Simulation summary

Crystal; Symmetry; Case; Theory; Remark; Result
an adlayer of AlCl on Pt(111); -; 1.29 nm² cell; rev-vdW-DF2; -; "work function (6.2 per nm²) 5.23 eV; mean Bader charge per adsorbate (6.2 per nm²) 1.32 e; work function (7.8 per nm²) 5.15 eV; mean Bader charge per adsorbate (7.8 per nm²) 1.32 e; work function (10.9 per nm²) 4.39 eV; mean Bader charge per adsorbate (10.9 per nm²) 1.30 e"
aqueous ionization of [VO(OH)(H2O)4]⁺ to [VO(OH)2(H2O)2] and H⁺ accompanied by H2O loss; -; -; PBE0-D3(BJ)/SMD//B3LYP-D4 with 12 explicit outer waters; "the same calculation in ωB97M-V/SMD missed its lab check; the method's mean absolute error on like measurements is 2.2 log units"; pKa at 25 °C 1.4
the reaction SiN(C(CH3)(NCH3))(CH3)* → Me-amd* + Si* on Ni/Si-terminated NiSi(111); -; Me-amd: N,N'-dimethylacetamidinate; RPBE//rev-vdW-DF2; not checked against measurements; reaction energy (each species adsorbed separately) -0.18 eV
dissociation of adsorbed CH3I into adsorbed CH3 and an adsorbed I atom on Si-terminated MnP-type RhSi(011) (axes b < a < c); -; -; optB88-vdW//rev-vdW-DF2; not checked against measurements; reaction energy (each species adsorbed separately) -1.60 eV
B2 NiAl; #221; Cu_Ni defect; r2SCAN; not checked against measurements; isotropic principal value of the elastic dipole (positive if it expands the crystal) 2.2 eV
LuGa3; Pm-3m; -; RPBE + Boltzmann transport with electron-phonon scattering; the same calculation in r2SCAN missed its lab check; "phonon-limited resistivity at 295 K 14.2 μΩ cm; electron mean free path at 295 K, as ρλ over the phonon-limited resistivity 6.66 nm"
the aqueous cleavage of the Si-Si bond of Si(OH)3-SiH3 (a cluster model of silicon) by water; -; 6 further explicit waters, in pure water, associative path; ωB97M-V/C-PCM//B3LYP-D4; "this method missed its lab check; in ωB97M-V/SMD it lies below a neighboring minimum, so is no barrier from that side"; Gibbs energy of the first transition state relative to the separated reactants (Si-O forms and H transfer, 25 °C) 79.2 kJ/mol
β-Si3N4(0001) with 6.0 F and 6.0 NH per nm²; -; ligand transfer F* + HCl → Cl* + HF, which hands Cl to a top Si atom (originally bonded to 3 N and 1 F), 1.50 nm² cell; r2SCAN+rVV10; -; "Cl-Si distance at the transition state (a bond that the reaction forms) 2.43 Å; H-F distance at the transition state (a bond that the reaction forms) 1.04 Å; H-Cl distance at the transition state (a bond that the reaction breaks) 1.63 Å; F-Si distance at the transition state (a bond that the reaction breaks) 2.13 Å; lower bound on the transition state's imaginary frequency 233 cm-1"
amorphous InGaZnO4 (cooled at 270 K/ps); -; "Zn atom (bonded to 4 O; 3.29 Å from the defect) at interstitial H (charge -1; as H on metal; nearest metals In at 1.8 Å, Zn at 2.1 Å, In at 2.8 Å, Ga at 3.1 Å and Zn at 3.3 Å)"; LAK on r2SCAN geometries; "such values missed their lab check; a learned potential made the glass; usually not the lowest form at this charge; includes a lasting rearrangement of the glass"; quadrupole coupling C_Q of ⁶⁷Zn 25.2 MHz
complex of P_Se and an adjacent in-plane V_Se in a free-standing 2H-phase WSe2 monolayer; -; -; HSE06; -; "most stable charge with Fermi level in mid gap -1 e; highest stable charge 0.00 e; lowest stable charge -1 e"
crystalline AlF3; R-3c; etch reaction AlF3(s) + 2 CH3CN(g) → AlF3(CH3CN)2(g); ωB97M-V//r2SCAN+rVV10; only r2SCAN+rVV10 has a lab check's verdict; overall reaction energy per atom removed 1.43 eV
amorphous SiO2 with 4.1 OH per nm²; -; "reaction O-[C4H12NSi]* + HfCp(OMe)3 → O-Hf(C5H5)(OMe)2* + [C4H12NSi]OMe (HfCp(OMe)3 = (cyclopentadienyl)trimethoxohafnium) at a full inhibitor layer of bis(dimethylamino)dimethylsilane (bound by SiMe2(NMe2)2 + H* → SiC4H12N* + C2H7N; 2.1 per nm²), 1.45 nm² cell"; ωB97M-V//r2SCAN+rVV10; "not checked against measurements; one patch of a glass that a learned potential made; the slab has a lower form"; reaction energy (from the separated reactants to the adsorbed products) -0.25 eV
2×1-reconstructed Si(100) with both atoms of each dimer terminated by one H apiece; -; reaction pyridine → C5H5N* (in which the surface's Si-Si bond parts), slab cell with a surface area of 1.18 nm²; r2SCAN+rVV10; -; "C-Si distance at the transition state (a bond that the reaction forms) 3.11 Å; N-Si distance at the transition state (a bond that the reaction forms) 1.87 Å; Si-Si distance at the transition state (a bond that the reaction breaks) 3.46 Å; lower bound on the transition state's imaginary frequency 79 cm-1; zero-point correction to the transition-state energy (relative to the separated reactants) 0.03 eV"
a-SiO2/a-InGaZnO4 interface with a nearby oxygen vacancy; -; 2.2 Å deep in a-InGaZnO4, measured from interface 1; HSE06; "one site in one model; shallow levels aren't counted; a lower structure may be missing"; "stable charge with the Fermi level at the VBM of amorphous InGaZnO4 2 e; stable charge with the Fermi level at the CBM of amorphous InGaZnO4 0.00 e"
monoclinic ZrO2; P21/c; vacancy of O, charge +1, spin 1/2, on the O site with 3 Zr at a mean 2.09 Å, about C1 symmetry, nucleus: Zr with 6 O at 2.04 to 2.26 Å, 3.47 Å from the atom with the most spin; r2SCAN on HSE06 geometries; "hardly checked against measurements for such a metal; much of the isotropic part may be the PAW potential's error; the isotropic part is numerically unsure by about 3 MHz; the orbital term is left out, and may be large; the isotropic part lacks core polarization; in a test radical the isotropic part was over 25% off the all-electron value"; isotropic ⁹¹Zr hyperfine coupling a -27.2 MHz
Ti3SiC2; #194; Al_Ti defect, energetically preferred site among the inequivalent ones; RPBE on r2SCAN geometries; not checked against measurements; solution energy (against bulk Al and bulk Ti) 2.21 eV